- Cr₅Ta (Cmmm): DFT-PBEsol lowest q = 0 optical phonon frequency ν_opt (minus sign if imaginary) 149.8 cm⁻¹